First-principles data

[LAK with a full core hole on r2SCAN geometries] amorphous InGaZnO4 cooled from the melt at 270 K/ps, O atom (neighbours Zn at 1.93 Å (which has 4 O), Zn at 1.97 Å (5 O), Zn at 2.03 Å (4 O), Zn at 2.03 Å (5 O)), defect-free cell from quench 3, reconstructed into a lower-energy geometry, 1 eV spectral smearing, energy scale anchored to the experimental peak of ZnO (remark: such values missed their lab check; a learned potential made the glass): photon energy at which the O K-edge absorption cross section first reaches 0.25 Mb = 532.54 eV, O K-edge XAS intensity-weighted average energy (IWAE, 528–548 eV) = 538.45 eV, O K-edge XAS peak position (only peak) = 535.4 eV